Calculated properties

We ran N12 on tungsten substituting for hafnium (W_Hf) in CdI2-type HfTe2 (1/9 substitution) and found that its density of states within about 0.4 eV of the Fermi energy is 0.406 states/eV per atom.
We ran DFT-LDA on a C40 NbSi2(0001) slab (8.8 Å slab) and found that its density of states within about 0.2 eV of the Fermi energy is 0.784 states/eV per atom.
When a neutral vacant hafnium site (Va_Hf) (7-fold site) in Hf5ZnSb3 (space group P63/mcm) (36-atom cell, μ_i = μ_i(pure element)) is calculated with r²SCAN, the formation enthalpy is 1.47 eV.
We ran SevenNet-l3i5+D3(BJ) (machine-learned potential) on a neutral Zn vacancy (site 4 of 5) in Cd3Zn5S5Se3 (space group Cm) (32-atom cell, from the pure elements) and found that its formation enthalpy is 3.48 eV.
When Ra2CaWO6 (space group Fm-3m) is calculated with GGA-PBEsol, the mean atomic volume is 15.1 Å³ per atom.
We ran mBEEF on CrPd6Sn (space group P4/mmm) and found that its density of states within about 0.4 eV of the Fermi energy is 0.898 states/eV per atom, its electron spin polarization in an energy window around E_F is 37.18 % and its largest single-site spin moment (m_max) is 3.513 μB.
When V3Mo2Ru (space group Cmmm) is calculated with PET-MAD-S 1.6 (machine-learned potential), the E_f is -0.27 eV per atom.
When a neutral vacant gold site (Va_Au) (site 1 of 4) in Pd3Au8 (space group C2/m) (supercell size: 33 atoms) is calculated with r²SCAN, the mean outward relaxation of the nearest neighbours around the defect is -0.047 Å and the maximum host-atom displacement is 0.088 Å.